DFT results

r²SCAN run on BiGe2SbS5, sheet, +2.25% biaxial strain in its plane (remark: doubtful) finished: CBM depth below vacuum = 5.19 eV
GGA-PBEsol run on As2S3, 2D form finished: CBM depth below vacuum = 3.86 eV
HSE06@PBE run on MoS2, 2D form, biaxial in-plane strain ε = -2.4% finished: CBM depth below vacuum = 3.65 eV
r2SCAN+rVV10 run on Pt3S3Te2Se, 2D form, biaxial in-plane strain ε = +1% (remark: doubtful) finished: CBM depth below vacuum = 3.96 eV
rSCAN run on HfSnS4, sheet finished: CBM depth below vacuum = 6.35 eV
HSE run on Bi2InSbTe6, 2D form, biaxial in-plane strain ε = +1% (remark: doubtful) finished: CBM depth below vacuum = 4.48 eV
PBE+D4 run on ordered InSe0.5S0.5, 2D form, biaxial in-plane strain ε = +1% (remark: doubtful) finished: CBM depth below vacuum = 4.46 eV
GGA-PBEsol run on W2MoSe6, 2D form, lattice fixed to that of W2MoS6 finished: CBM depth below vacuum = 3.68 eV